| Formula | Symmetry | System | Functional | Volume [Å³/atom] |
|---|---|---|---|---|
| hexagonal Sc5C3N | P6_3mc, hexagonal | - | PET-MAD-S 1.6+D3(BJ) (machine-learned potential) | 15 |
| tetragonal TiNb2Sn | P4_2/mmc, tetragonal | - | HSE06 | 18 |
| Mo5Cu | C2/m | - | HSE06 | 15 |
| rhombohedral Ag2TeI6 | R-3, rhombohedral | - | rVV10 | 36 |
| NdS3 | Cmcm | at 0.5 GPa | rev-vdW-DF2 | 20 |
| trigonal Hg2BeTe3 | P-3m1, trigonal | - | PBEsol | 24 |
| cubic ZrAu2Al | Fm-3m, cubic | - | LDA | 17 |
| orthorhombic CuAsTe | Pbcn, orthorhombic | - | r2SCAN | 25 |
| Ni7Sn | P-6m2 | -1.2% biaxial strain in the (0001) plane | SevenNet-0 (machine-learned potential) | 12 |
| cubic NbCoCu4 | F-43m, cubic | - | MACE-MPA-0 (machine-learned potential) | 13 |
| HgScAu | Cmcm | - | PBEsol | 19 |
| trigonal InAlAs2 | P3m1, trigonal | - | PET-OMat-S (machine-learned potential) | 26 |
| tetragonal La2Ir3CuGa4 | P-4m2, tetragonal | (110) in-plane biaxial strain of -1% | PET-OMAD-S (machine-learned potential) | 18 |
| Ti2Si2O7 | C2/m | +0.75% uniaxial strain along [010] | PBEsol | 11 |
| monoclinic Ag2ZnSiSSe3 | Cm, monoclinic | 50% unlike-species pairs, Cm ordering | PBEsol | 23 |
| orthorhombic Mn2Co3Sn | Cmmm, orthorhombic | - | PET-OMat-S (machine-learned potential) | 13 |